Calculated properties

With r2SCAN, we obtain for intermetallic Y2CuAg (P4/mmm) a bandwidth of hyperbolic dispersion of 0.00 eV and an average interband dielectric loss factor ε″ over the 800–2500 nm band of 32.
Calculations on intermetallic SrTiNi2 (P4/mmm) with r2SCAN yield a bandwidth of hyperbolic dispersion of 0.00 eV and an average interband dielectric loss factor ε″ over the 800–2500 nm band of 37.
With r2SCAN, we obtain for nickel rhodium boride (NiRhB) (Fdd2) a bandwidth of hyperbolic dispersion of 0.00 eV and an average interband dielectric loss factor ε″ over the 800–2500 nm band of 43.
Calculations on intermetallic Ca2Au5Zn12 (R-3m) with r2SCAN yield a bandwidth of hyperbolic dispersion of 0.00 eV and an average interband dielectric loss factor ε″ over the 800–2500 nm band of 68.